- rhombohedral Na3Au3As2 in R-3m: r2SCAN+rVV10 density ρ 7.50 g/cm^3, energy of cohesion 3.03 eV/atom, density of states at the Fermi level 0.016 per eV per atom
- orthorhombic Rb2CuVS4 in Fddd: r2SCAN density ρ 3.19 g/cm^3, energy relative to competing phases -24 meV per atom, energy of cohesion 3.95 eV/atom
- SnNbS2 in P63/mmc: r2SCAN density ρ 5.42 g/cm^3, energy relative to competing phases -1 meV per atom, energy of cohesion 4.86 eV/atom, density of states at the Fermi level 0.28 per eV per atom [lab value: density = 5.51 g/cm³ (X-ray density, X-ray powder diffraction)]
- rhombohedral Mn6Co6Ga3Ge in R-3m: r2SCAN density ρ 8.25 g/cm^3, energy relative to competing phases 44 meV per atom, energy of cohesion 3.98 eV/atom, density of states at the Fermi level 0.51 per eV per atom
- orthorhombic NaV2O4 in Pmmn: r2SCAN+U density ρ 3.76 g/cm^3, energy relative to competing phases 35 meV per atom
- monoclinic Fe2InO4 in C2/m: r2SCAN density ρ 5.85 g/cm^3, energy relative to competing phases 42 meV per atom, energy of cohesion 4.94 eV/atom
- tetragonal LaCuOS in P4/nmm: r2SCAN density ρ 6.17 g/cm^3, energy relative to competing phases -22 meV per atom, energy of cohesion 5.67 eV/atom [lab value: density = 6.14 g/cm³ (measured density)]
- Ca4N2BrF in R-3m: r2SCAN density ρ 3.36 g/cm^3, energy relative to competing phases 12 meV per atom, energy of cohesion 4.46 eV/atom